Computed values

A Ga atom (neighbours O at 1.82, 1.83, 1.85 and 1.89 Å; nearest metal In at 3.01 Å; 4.78 Å from the defect) at an O vacancy holding one H (charge 0; as H on metal; the missing O was bonded to 1 In and 2 Ga; nearest metals Ga at 1.8 Å, Ga at 2.0 Å, In at 2.4 Å, Zn at 3.3 Å and In at 3.6 Å) in amorphous phase of In-Ga-Zn-O with 1:3:2 cation stoichiometry was studied in LAK on r2SCAN geometries (remark: not checked against measurements; a learned potential made the glass; the isotropic part lacks core polarization; this form is never the stable one in HSE06), where its isotropic hyperfine coupling a_iso of gallium-69 equals 33.8 MHz, its smallest-magnitude principal component of the ⁶⁹Ga HFC tensor equals 32.0 MHz, its principal ⁶⁹Ga HFCC (middle in magnitude) equals 33.2 MHz and its gallium-69 principal hyperfine parameter A of largest magnitude equals 36.1 MHz.
Within HSE06 on r2SCAN geometries, a Ga atom (neighbours O at 1.86, 1.86 and 1.88 Å; nearest metal Ga at 2.82 Å; 1.63 Å from the defect) with the most spin in its sphere at an O vacancy with one H 2.3 Å away (charge 0; as H on metal; the missing O was bonded to 2 Ga and 1 Zn; the metals nearest to the vacant site are Ga at 1.6 Å, Zn at 2.6 Å, Ga at 2.9 Å, Zn at 3.4 Å and Ga at 3.4 Å) in amorphous phase of In-Ga-Zn-O with 2:3:1 cation stoichiometry (remark: not checked against measurements; a learned potential made the glass; this method's Ga and In couplings were 30 to 70% too small in two measured radicals; the isotropic part lacks core polarization; this form is never the stable one in HSE06) is found to have an isotropic hyperfine coupling a_iso of gallium-69 of 3479 MHz, a smallest-magnitude principal component of the ⁶⁹Ga HFC tensor of 3395 MHz, a principal ⁶⁹Ga HFCC (middle in magnitude) of 3396 MHz and a gallium-69 principal hyperfine parameter A of largest magnitude of 3645 MHz.
A Ga atom (neighbours O at 1.88, 1.93, 2.04 and 2.19 Å; H at 1.71 Å; nearest metal Ga at 2.67 Å; 1.71 Å from the defect) at an O vacancy holding one H (charge 0; as H on metal; the missing O was bonded to 2 Ga and 1 Zn; nearest metals Ga at 1.8 Å, Zn at 2.0 Å, Ga at 2.2 Å, Ga at 2.6 Å and Ga at 2.8 Å) in amorphous GaZnO_x (Ga/Zn = 5/1) was studied in HSE06 on r2SCAN geometries (remark: not checked against measurements; a learned potential made the glass; it may ionize in a larger cell; this method's Ga and In couplings were 30 to 70% too small in two measured radicals; the isotropic part lacks core polarization; this form is never the stable one in HSE06), where its isotropic hyperfine coupling a_iso of gallium-69 equals 427 MHz, its smallest-magnitude principal component of the ⁶⁹Ga HFC tensor equals 403 MHz, its principal ⁶⁹Ga HFCC (middle in magnitude) equals 404 MHz and its gallium-69 principal hyperfine parameter A of largest magnitude equals 474 MHz.
A Ga atom (neighbours O at 1.86, 1.86 and 1.89 Å; H at 1.69 Å; nearest metal Zn at 2.82 Å; 1.69 Å from the defect) at an O vacancy holding one H (charge 0; as H on metal; the missing O was bonded to 1 Ga and 2 Zn; nearest metals Ga at 1.7 Å, Zn at 2.0 Å, Zn at 2.1 Å, Ga at 2.9 Å and Zn at 3.3 Å) in amorphous GaZnO_x (Ga/Zn = 1/1) was studied in r2SCAN (remark: not checked against measurements; a learned potential made the glass; it may ionize in a larger cell; this method's Ga and In couplings were 30 to 70% too small in two measured radicals; the isotropic part lacks core polarization; this form is never the stable one in HSE06), where its isotropic hyperfine coupling a_iso of gallium-69 equals 73.0 MHz, its smallest-magnitude principal component of the ⁶⁹Ga HFC tensor equals 55.0 MHz, its principal ⁶⁹Ga HFCC (middle in magnitude) equals 62.0 MHz and its gallium-69 principal hyperfine parameter A of largest magnitude equals 100 MHz.